| crystal | space group | system | functional | remark | result |
|---|---|---|---|---|---|
| CsMgIrCl6 | P312 | - | r2SCAN | - | elastic constant C33 27.93 GPa; elastic constant C44 6.71 GPa; Poisson's ratio (Hill average) 0.307; longitudinal speed of sound in a polycrystal 3.094 km/s; transverse speed of sound in a polycrystal 1.634 km/s; elastic Debye temperature 174.7 K |
| Nb3Au | Pm-3n | - | r2SCAN | - | density of states within about 0.2 eV of the Fermi level 1.432 states/eV per atom; shear modulus (Hill average) 65.48 GPa; Young's modulus (Hill average) 176.5 GPa; elastic constant C11 352.4 GPa; elastic constant C12 113.0 GPa; elastic constant C44 42.68 GPa |
| Li5NBr2 | Immm | - | B3LYP | - | calculated smallest direct gap 3.983 eV |
| NbV7B8 | C2 | +3% (001) biaxial strain, out-of-plane dimension fixed | PBEsol | - | density of states within about 0.4 eV of the Fermi level 0.391 states/eV per atom; energy relative to the unstrained cell 35.89 meV/atom; mean in-plane stress, positive in tension 19.31 GPa |
| Al4NPAs2 | P-4m2 | - | GFN1-xTB (tight binding) | without LO-TO splitting | top optical phonon 437 cm-1 |
| Heusler NbCo2Al | Fm-3m | at 4 GPa | PBEsol+DMFT | - | calculated band gap 0.0 eV |
| Hf2S | P63/mmc | - | PET-MAD-S 1.6 (machine-learned potential) | - | energy of formation -1.2 eV/atom |
| CoNiV2Sb4 | P-3m1 | - | PBEsol | - | density of states within about 0.2 eV of the Fermi level 0.763 states/eV per atom |
| YZn2AlGa | P4/nmm | - | PBEsol | - | density of states within about 0.4 eV of the Fermi level 0.254 states/eV per atom; energy relative to the Pma2 order -31.02 meV/atom |
| Rb2I3BrF2 | Cmcm | Amm2-ordered, unlike-pair fraction 50% | HSE06 | - | density 3.914 g/cm³; mean distance to the nearest neighbour 2.564 Å; lattice constant a 8.516 Å; lattice constant b 15.84 Å; lattice constant c 8.421 Å |
| HfTiV2N4 | Pmm2 | - | GFN1-xTB (tight binding) | - | volume 9 Å³/atom |
| Sb2As2Te3 | Pm | - | OFR2 | - | density of states within about 0.4 eV of the Fermi level 0.174 states/eV per atom |
| W2MoSi2 | P4/mbm | - | PBEsol | - | shear modulus (Hill average) 97.15 GPa; Young's modulus (Hill average) 258.9 GPa; elastic constant C11 340.1 GPa; elastic constant C12 225.4 GPa; elastic constant C13 213.0 GPa; elastic constant C33 336.7 GPa |
| Zr2NbB6 | R-3m | - | PET-OMat-S (machine-learned potential) | - | volume 10 Å³/atom |
| GaSF | P3m1 | at a pressure of 0.5 GPa | LDA | - | hole mass (harmonic mean over directions) 1.578 m_e |
| Hf2Te | C2/m | - | HSEsol | - | density of states within about 0.4 eV of the Fermi level 0.504 states/eV per atom |
| BaCO3 | Pmmn | - | TASK | - | mean electron mass 1.94 m_e |
| EuNi4Sb2 | P42/mnm | - | PBEsol | - | bulk modulus 123 GPa |
| Y3SiN | Pm-3m | - | r2SCAN | doubtful: two programs disagree under PBEsol | density of states within about 0.2 eV of the Fermi level 0.531 states/eV per atom |
| FePd4Pt4 | C2/m | in the FePd4Ni4 lattice | PBEsol | - | density of states within about 0.2 eV of the Fermi level 1.051 states/eV per atom; spin polarisation near the Fermi level 0.92 %; largest spin moment on one atom 2.976 μB |
| SrPd5Ga2 | Immm | +2.4% (100) biaxial strain, out-of-plane dimension fixed | SOGGA11 | - | density of states within about 0.2 eV of the Fermi level 0.311 states/eV per atom |
| Os2Sb2TeS | P-1 | - | PBEsol | - | volume 20 Å³/atom |
| W3Co2Al3 | P-62m | - | r2SCAN+SOC | - | volume 14 Å³/atom |
| MoCr4Al | F-43m | +1.5% strain along the [110] axis, no transverse cell relaxation | HSE06 | - | calculated band gap 0.0 eV |